Calculated properties

[HSE06 on r²SCAN+rVV10 geometries] Ba-substituted polar orthorhombic ZrO2 with Ba on 3.12% of cation sites and 1.56% of the O sites vacant to compensate it, (001) layer, +1% biaxial strain, one quasi-random Zr31BaO63 structure, lowest polarization-inversion path found with no constraint on the path, 32 formula units (remark: not checked against measurements): ferroelectric switching energy barrier = 21.0 meV per formula unit
[r2SCAN] polar Pca2₁ phase of Hf0.5Zr0.5O2 with 6.25 cat.% Ge, (111) layer, 0% biaxial strain, one quasi-random Hf15Zr15Ge2O64 structure, lowest polarization-inversion path found with no constraint on the path, 32 formula units (remark: not checked against measurements; the saddle is unconfirmed): ferroelectric switching energy barrier = 14.9 meV per formula unit
[r2SCAN] polar o-ZrO2 co-doped on the cation sublattice with Sc (3.12%) and Ta (3.12%), unstressed, a single quasi-random Zr30ScTaO64 supercell, uniform P reversal in which polar and spacer layers trade places (remark: not checked against measurements; another path to the same state is lower): ferroelectric switching energy barrier = 70.4 meV per formula unit
[r²SCAN+rVV10] GaN (wurtzite), Sb content 8.33% of cation sites, unstressed, one Ga44Sb4N48 SQS, +P to −P along the lowest unconstrained path located, 48 f.u. switched (remark: not checked against measurements; the saddle is unconfirmed; may be too low): ferroelectric switching energy barrier = 104.4 meV per formula unit
[r2SCAN] polar o-HfO2 co-doped on the cation sublattice with Gd (6.25%) and Nb (6.25%), zero stress, one Hf28Gd2Nb2O64 SQS supercell, coherent switching path through the t-phase (remark: not checked against measurements; probably an upper bound): ferroelectric switching energy barrier = 60.3 meV per formula unit
[r²SCAN+rVV10] wurtzite ZnO with 6.25% uncompensated vacancies on the oxygen sublattice, stress-free Zn48O45 supercell, lowest-barrier unconstrained polarization reversal pathway found in 48 f.u. (remark: not checked against measurements): ferroelectric switching energy barrier = 62.1 meV per formula unit
[PBEsol] polar orthorhombic (Pca21) ZrO2 with Sn on 3.12% of the cation sites and uncompensated vacancies on 1.56% of the O sites, stress-free, one quasi-random Zr31SnO63 cell, uniform polarization reversal with the polar and spacer layers swapping roles (remark: not checked against measurements): ferroelectric switching energy barrier = 46.6 meV per formula unit, ΔE(reversed − initial), same dopant site occupancy = 20.5 meV per formula unit, P_sp (half the switching charge along c) = 51.7 μC cm⁻²
[r²SCAN+rVV10] polar Pca2₁ phase of HfO2 with 18.8 cat.% Ti, zero stress, single Hf26Ti6O64 SQS, homogeneous polarization switching via Pbcm, O ions crossing the cation planes (remark: not checked against measurements): ferroelectric switching energy barrier = 120.3 meV per formula unit, ΔE(reversed − initial), same dopant site occupancy = -1.7 meV per formula unit, P_sp (half the switching charge along c) = 70.6 μC cm⁻²
[HSE06 on r²SCAN+rVV10 geometries] polar Pca2₁ HfO2 with cation-site La and anion-site F fractions of 12.5% and 6.25% respectively, zero stress, one Hf28La4O60F4 SQS supercell, coherent switching path through the t-phase (remark: not checked against measurements; the tetragonal structure is distorted): ferroelectric switching energy barrier = 63.8 meV per formula unit
[r2SCAN] polar o-ZrO2 co-doped on the cation sublattice with Gd (6.25%) and Nb (6.25%), unstressed, a single quasi-random Zr28Gd2Nb2O64 supercell, uniform P reversal in which polar and spacer layers trade places (remark: not checked against measurements): ferroelectric switching energy barrier = 29.1 meV per formula unit, ΔE(reversed − initial), same dopant site occupancy = -1.9 meV per formula unit, P_sp (half the switching charge along c) = 50.8 μC cm⁻²
[PBEsol] polar orthorhombic ZrO2 containing Ce on 6.25% of the cation sites in a planar arrangement, adjacent cation planes normal to the b axis being filled in turn, Zr30Ce2O64 simulation cell under stress-free conditions, homogeneous 180° switching with the roles of the ferroelectric and spacer layers reversed (remark: not checked against measurements): ferroelectric switching energy barrier = 32.3 meV per formula unit, ΔE(reversed − initial), same dopant site occupancy = -0.2 meV per formula unit, P_sp (half the switching charge along c) = 51.7 μC cm⁻²
[PBEsol] Pca21-phase Hf0.5Zr0.5O2 doped with 6.25% Y and 3.12% Ti (cation-site basis) and containing 1.56% compensating O vacancies (O-site basis), zero stress, one Zr15Hf14Y2TiO63 SQS supercell, coherent switching path through the t-phase (remark: not checked against measurements): ferroelectric switching energy barrier = 32.7 meV per formula unit, ΔE(reversed − initial), same dopant site occupancy = 2.4 meV per formula unit, P_sp (half the switching charge along c) = 49.2 μC cm⁻²
[PBEsol] Gd-substituted polar orthorhombic Hf0.5Zr0.5O2 with Gd on 6.25% of cation sites and 1.56% of the O sites vacant to compensate it, (111) layer, +1% biaxial strain, one quasi-random Hf15Zr15Gd2O63 structure, lowest polarization-inversion path found with no constraint on the path, 32 formula units (remark: not checked against measurements): ferroelectric switching energy barrier = 29.4 meV per formula unit
[PBEsol] polar o-ZrO2 co-doped on the cation sublattice with Ca (3.12%) and Mo (3.12%), unstressed, a single quasi-random Zr30CaMoO64 supercell, uniform P reversal in which polar and spacer layers trade places (remark: not checked against measurements): ferroelectric switching energy barrier = 30.7 meV per formula unit, ΔE(reversed − initial), same dopant site occupancy = 0.1 meV per formula unit, P_sp (half the switching charge along c) = 53.2 μC cm⁻²
[PBEsol] Pca21-phase ZrO2 doped with 6.25% Y and 3.12% Ge (cation-site basis) and containing 1.56% compensating O vacancies (O-site basis), zero stress, single Zr29Y2GeO63 SQS, homogeneous polarization switching via Pbcm, O ions crossing the cation planes (remark: not checked against measurements): ferroelectric switching energy barrier = 126.2 meV per formula unit, ΔE(reversed − initial), same dopant site occupancy = 6.0 meV per formula unit, P_sp (half the switching charge along c) = 69.4 μC cm⁻²
[PBEsol] polar Pca2₁ phase of HfO2 with 50 cat.% Zr, unstressed, one Hf16Zr16O64 SQS, +P to −P along the lowest unconstrained path located, 32 f.u. switched (remark: not checked against measurements): ferroelectric switching energy barrier = 56.3 meV per formula unit
[HSE06 on r²SCAN+rVV10 geometries] wurtzite AlN with Zn on 4.17% of the cation sites and Zr on 4.17% of the cation sites, stress-free, one quasi-random Al44Zn2Zr2N48 cell, uniform polarization reversal through the layered hexagonal structure (remark: not checked against measurements): ferroelectric switching energy barrier = 205.0 meV per formula unit
[LDA] wurtzite GaN with Dy on 33.3% of the cation sites, stress-free, one quasi-random Ga32Dy16N48 cell, uniform polarization reversal through the layered hexagonal structure (remark: not checked against measurements): ferroelectric switching energy barrier = 246.8 meV per formula unit, ΔE(reversed − initial), same dopant site occupancy = 0.9 meV per formula unit, P_sp (half the switching charge along c) = 109.7 μC cm⁻²
[r²SCAN+rVV10] polar o-ZrO2 co-doped on the cation sublattice with Lu (3.12%) and Nb (3.12%), zero stress, single Zr30LuNbO64 SQS, homogeneous polarization switching via Pbcm, O ions crossing the cation planes (remark: not checked against measurements): ferroelectric switching energy barrier = 129.1 meV per formula unit, ΔE(reversed − initial), same dopant site occupancy = 0.1 meV per formula unit, P_sp (half the switching charge along c) = 66.6 μC cm⁻²
[HSE06 on r²SCAN+rVV10 geometries] Sb-substituted polar orthorhombic ZrO2 with Sb on 6.25% of cation sites and 1.56% of the O sites vacant to compensate it, unstressed, one Zr30Sb2O63 SQS, +P to −P along the lowest unconstrained path located, 32 f.u. switched (remark: not checked against measurements): ferroelectric switching energy barrier = 33.1 meV per formula unit
[r2SCAN] wurtzite GaN with Sr on 25% of the cation sites and Sn on 25% of the cation sites, stress-free, one quasi-random Ga24Sr12Sn12N48 cell, lowest unconstrained path found for polarization reversal in 48 formula units (remark: not checked against measurements; a structure has almost no gap, so the k-mesh may be too coarse): ferroelectric switching energy barrier = 37.3 meV per formula unit
[r2SCAN] Al0.75Sc0.25N (wurtzite), La content 8.33% of cation sites, (0001)-oriented film at +2% epitaxial strain, biaxial, one Al32Sc12La4N48 special quasirandom structure, uniform switching through the hexagonal layered (h-BN-type) phase (remark: not checked against measurements): ferroelectric switching energy barrier = 233.8 meV per formula unit, ΔE(reversed − initial), same dopant site occupancy = 23.8 meV per formula unit, P_sp (half the switching charge along c) = 99.6 μC cm⁻²
[LDA] Pca21-phase Hf0.5Zr0.5O2 doped with 6.25% La and 3.12% Ti (cation-site basis) and containing 1.56% compensating O vacancies (O-site basis), unstressed, one Zr15Hf14La2TiO63 SQS, +P to −P along the lowest unconstrained path located, 32 f.u. switched (remark: not checked against measurements): ferroelectric switching energy barrier = 17.7 meV per formula unit
[LDA] polar Pca2₁ phase of HfO2 with 6.25 cat.% Te, zero stress, single Hf30Te2O64 SQS, homogeneous polarization switching via Pbcm, O ions crossing the cation planes (remark: not checked against measurements): ferroelectric switching energy barrier = 174.2 meV per formula unit, ΔE(reversed − initial), same dopant site occupancy = 0.1 meV per formula unit, P_sp (half the switching charge along c) = 70.7 μC cm⁻²